First-principles data

* MgHfFe2Pt2 [Imm2], +2% biaxial strain in the (001) plane: PBE volume per atom 16.1 Å³/atom
* AgBr (silver bromide), two-dimensional crystal: PBE formation enthalpy -0.39 eV/atom
* Ca3Mn2O7 (calcium manganese oxide) [Cmcm], -1.2% uniaxial strain along [001]: MACE-MPA-0+D3(BJ) (machine-learned potential) total energy per atom referenced to zero strain 1.028 meV/atom, uniaxial stress (+ tensile, − compressive) -2.431 GPa
* Nb2W2S7Se [P3m1], +3% uniaxial strain along [1-100]: PBE+D3(BJ) (remark: doubtful) density of states N(E) averaged over approximately E_F ± 0.4 eV 0.362 states/eV per atom
* B4N3P [P-6m2]: RPBE+D3 formation enthalpy -0.17 eV/atom
* Sn3Si5 (tin silicide) [Pm]: PBE density 3.988 g/cm^3, average nearest-neighbor distance 2.455 Å, cell length a 7.241 Å, lattice parameter b 4.181 Å, length of lattice vector c 7.245 Å, conventional unit cell angle β 109.5 deg
* Sr3ZrTi2O9 [P-3m1], +1.5% shear strain between [11-20] and [0001]: optB88-vdW orientationally averaged effective hole mass (harmonic average) 1.203 m₀
* Ta2Nb4C3 (tantalum niobium carbide) [P-3m1], +0.75% uniaxial strain along [1-100]: LAK (remark: doubtful) density of states N(E) averaged over approximately E_F ± 0.2 eV 0.245 states/eV per atom